Compound; Space group; System; Method; High-frequency dielectric constant ε∞ in the independent-particle approximation
monoclinic CsSbSe2; P2_1/c, monoclinic; gap: HSE06, wavelength: 589, thickness: 500; r2SCAN+rVV10 with independent particles and HSE06's gap; 6.80
rhombohedral AcAlF6; R-3m, rhombohedral; gap: HSE06, wavelength: 150, thickness: 500; r2SCAN+rVV10 with independent particles and HSE06's gap; 2.34
triclinic Li3BiF6; P-1, triclinic; gap: HSE06, wavelength: 589, thickness: 500; r2SCAN with independent particles and HSE06's gap; 2.64
orthorhombic MgSiAsP; I2_12_12_1, orthorhombic; gap: HSE06, wavelength: 589, thickness: 500; r2SCAN+rVV10 with independent particles and HSE06's gap; 8.14
rhombohedral FeScF6; R-3, rhombohedral; gap: HSE06, wavelength: 589, thickness: 500; r2SCAN+U with independent particles and HSE06's gap; 2.25
orthorhombic lithium metaborate; Pna2_1, orthorhombic; gap: HSE06, wavelength: 589, thickness: 500; r2SCAN with independent particles and HSE06's gap; 2.69
NaMnF3; Fddd; gap: HSE06, wavelength: 589, thickness: 500; r2SCAN+U with independent particles and HSE06's gap; 1.92
tetragonal KAcSn2O6; I-42m, tetragonal; gap: HSE06, wavelength: 589, thickness: 500; r2SCAN+rVV10 with independent particles and HSE06's gap; 3.86